* amorphous-phase InGaZnO<sub>4</sub>, In atom (with a share of the trapped electrons; neighbours O at 2.12, 2.14 and 2.17 Å; nearest metal Zn at 2.62 Å; 2.55 Å from the defect) at interstitial H (charge -1; as a hydroxyl; nearest metals In at 2.6 Å, Zn at 2.6 Å, Ga at 2.7 Å, Ga at 2.8 Å and In at 3.0 Å): r²SCAN ΔSCF (remark: not checked against measurements; a learned potential made the glass; metals trap two of the electrons, and in HSE06 such forms are almost never as stable as charge +1; includes a lasting rearrangement of the glass; without the cell's charged background, about 0.2 eV higher per unit of positive charge) In 3d core-level shift (CLS) from the mean In binding energy in the pristine film -0.28 eV